Calculations on FeSn2(CN)6 in P-3 with r2SCAN+rVV10 yield a distance to the next valence band of 0.01 eV.